Calculated properties

strained cells' stresses (r2SCAN+rVV10) predicts that AgI4Rb5 [I4/mmm] has a longitudinal modulus, as AMSET was given it of 19 GPa.

strained cells' stresses (r2SCAN+rVV10) predicts that AlCu2InS2Se2 [P1] has a longitudinal modulus, as AMSET was given it of 114 GPa.

strained cells' stresses (r2SCAN+rVV10) gives ordered Mg2Ge0.5Si0.5 [R-3m] a longitudinal modulus, as AMSET was given it of 125 GPa.

strained cells' stresses (r2SCAN) gives Cu2CdSiSe2S2 [Pmn21] (temperature: 600, bands: hse06, carriers: holes, doping: 19) a longitudinal modulus, as AMSET was given it of 110 GPa.

strained cells' stresses (r2SCAN+rVV10) predicts that MgSnTe4Tl2 [I-42m] has a longitudinal modulus, as AMSET was given it of 46 GPa.

strained cells' stresses (r2SCAN+rVV10) predicts that K2Se3Sn [P-1] has a longitudinal modulus, as AMSET was given it of 28 GPa.

strained cells' stresses (r2SCAN+rVV10) gives Pb4S4SnTe [R3m] a longitudinal modulus, as AMSET was given it of 97 GPa.

strained cells' stresses (r2SCAN+rVV10) gives CaSnF4 [P4/mmm] a longitudinal modulus, as AMSET was given it of 128 GPa.

strained cells' stresses (r2SCAN+rVV10) gives BaCl4Zn [Pnna] a longitudinal modulus, as AMSET was given it of 41 GPa.

strained cells' stresses (r2SCAN) predicts that AgZnGaS3 [Cc] (temperature: 300, bands: hse06, carriers: holes, doping: 19) has a longitudinal modulus, as AMSET was given it of 105 GPa.

strained cells' stresses (r2SCAN) gives Be2P4SiSn [I-4] a longitudinal modulus, as AMSET was given it of 172 GPa.

strained cells' stresses (r2SCAN) gives MgSSeZn [P3m1] a longitudinal modulus, as AMSET was given it of 93 GPa.

strained cells' stresses (r2SCAN) gives CaZn2P2 [P-3m1] a longitudinal modulus, as AMSET was given it of 142 GPa.

strained cells' stresses (r2SCAN+rVV10) predicts that Ge2O7Sr3 [I4/mmm] has a longitudinal modulus, as AMSET was given it of 288 GPa.

strained cells' stresses (r2SCAN) predicts that Mg3S2Se [P-3m1] (temperature: 600, bands: hse06, carriers: holes, doping: 19) has a longitudinal modulus, as AMSET was given it of 146 GPa.

strained cells' stresses (r2SCAN+rVV10) gives Cu2ZnSiTeSe3 [P1] (temperature: 600, bands: hse06, carriers: electrons, doping: 19) a longitudinal modulus, as AMSET was given it of 110 GPa.